Simulation summary

cubic SrTiO3 in Pm-3m, Al on Sr's site
functional: DD-RSH-CAM
remark: this method missed its lab check
(0/+1) CTL above the VBM: 3.91 eV
(0/+1) CTL below the CBM: 0.36 eV

gas-phase dissociative ionization e⁻ + MoMeF4 → MoF4⁺ + CH3 + 2 e⁻
functional: ωB97M-V//ωB97X-D3(BJ)
remark: not checked against measurements
E_th (thermochemical, 0 K): 11.38 eV

ZrO2:Ge (Pca2₁, Ge on 6.25% of cation sites), film constrained in plane to the (111) net of the polar phase, biaxially strained by +1%, own lowest-energy orientation, alloy modeled by one Zr30Ge2O64 SQS
functional: HSE06 on r²SCAN+rVV10 geometries
remark: not checked against measurements
highest occupied electronic level measured from that of the polar Pca2_1 film, with energies lined up at the anions: 0.00 eV
conduction band edge relative to that of the polar Pca21 film, with levels aligned at the anions: 0.00 eV

cubic Au in Fm-3m, pure shear stress on the (001) plane in the [100] direction
functional: r²SCAN
modulus of rigidity at low strain: 23.7 GPa

amorphous InGaZnO4 (cooled at 270 K/ps), H atom (neighbours Ga at 1.56 Å (which has 3 O); nearest O at 2.60 and 2.62 Å) at interstitial H (charge -1; as H on metal; nearest metals Ga at 1.6 Å, Zn at 2.5 Å, Zn at 2.8 Å, Ga at 3.1 Å and Ga at 3.2 Å)
functional: LAK on r²SCAN geometries
remark: such values missed their lab check, which had only other elements; a learned potential made the glass; usually not the lowest form at this charge
nuclear quadrupole coupling constant C_Q of ²H: 0.080 MHz
EFG asymmetry parameter η: 0.02

the reaction CHNH* → HCN* + H* on Si-terminated NbSi2(10-12)
functional: harmonic transition-state theory on r²SCAN+rVV10//rev-vdW-DF2
remark: the same calculation in rev-vdW-DF2 missed its lab check on barriers; the surface itself rearranges
log10 of the rate constant of the forward reaction in s⁻¹ at 200 °C: 4.6
log10 of the rate constant of the forward reaction in s⁻¹ at 300 °C: 6.1
log10 of the rate constant of the forward reaction in s⁻¹ at 400 °C: 7.2
common logarithm of the rate constant of the back reaction in s⁻¹ per site, at 300 °C and unit coverages: 2.0

a single Mg adatom on Si(111), with one CH3 on each top Si atom
functional: HSE06//r²SCAN+rVV10
remark: the same calculation in r2SCAN+rVV10 missed its lab check on barriers
hopping diffusion barrier E_hop along the lowest-barrier direction: 0.000 eV

the reaction Al(CH3)3I* → Al(CH3)3* + I* on Mo(110)
functional: harmonic transition-state theory on rev-vdW-DF2
remark: this method missed its lab check on barriers; an adsorbate has partly split; a pose with a barely broken bond is lower; further bonds break past the saddle
log10 of the rate constant of the forward reaction in s⁻¹ at 200 °C: 12.6
log10 of the rate constant of the forward reaction in s⁻¹ at 300 °C: 12.7
log10 of the rate constant of the forward reaction in s⁻¹ at 400 °C: 12.7

a-Si3N4 slab terminated by NH2 (4.3 nm⁻²) and NH (4.3 nm⁻²), reaction [C5H9O2]* + Mo(CO)6 → [C5H9O2]Mo(CO)5* + CO at a full inhibitor layer of pivalic acid (bound by tBuCOOH + NH2* → C5H9O2* + NH3; 3.4 per nm²), 10 Pa gas pressure, 1.16 nm² cell
functional: transition-state theory on ωB97M-V//r²SCAN+rVV10
remark: not checked against measurements; from a constrained structure, not a true saddle; its edge-sharing tetrahedra may be unusually reactive; one patch of a glass that a learned potential made; the slab has a lower form; with estimated vibrations
common logarithm of the net per-site reaction rate in s⁻¹ at 150 °C, competition from other reactions ignored: -14.7
common logarithm of the net per-site reaction rate in s⁻¹ at 250 °C, competition from other reactions ignored: -12.0
common logarithm of the net per-site reaction rate in s⁻¹ at 350 °C, competition from other reactions ignored: -10.1

Al5Y3O12 garnet, C dopant on an Y site, atoms exchanged with reservoirs of the pure elements
functional: HSE
remark: a hybrid suits this metal reservoir poorly; not checked against measurements
E_form (E_F at midgap): 11.57 eV
preferred defect charge q with the electron chemical potential at mid-gap: 1 e
E_form at the VBM (q = +1): 8.43 eV
E_form at the VBM (q = 0): 12.10 eV
E_form at the VBM (q = -1): 16.31 eV
E_form at the VBM (q = -2): 21.39 eV

gas-phase reaction SnMe3Br → SnMe3 + Br
functional: a collision-limit estimate on CCSD(T)//PBE0-D3(BJ)
remark: not checked against measurements
log10(k∞,max/s⁻¹) at 200 °C: -23.1
log10(k∞,max/s⁻¹) at 300 °C: -16.2
log10(k∞,max/s⁻¹) at 400 °C: -11.3

ring-C6 adsorbed on Ru(10-15), ring-C6: a ring of bare carbon atoms
functional: rev-vdW-DF2
remark: this method missed its lab check
formation energy w.r.t. CH4(g) + H2(g): 9.24 eV